Calculated properties

MACE-MPA-0 (machine-learned potential) predicts that orthorhombic BaIn<sub>2</sub> in Imma, No. 74 has a softest optical mode frequency at q = 0 (negative if unstable) of 50.31 cm-1.
PET-OMat-S (machine-learned potential) predicts that orthorhombic Mn<sub>2</sub>InP<sub>2</sub> in Cmmm, No. 65 (cell parameters taken from Mn<sub>2</sub>InB<sub>2</sub>) has a softest optical mode frequency at q = 0 (negative if unstable) of -171.7 cm-1.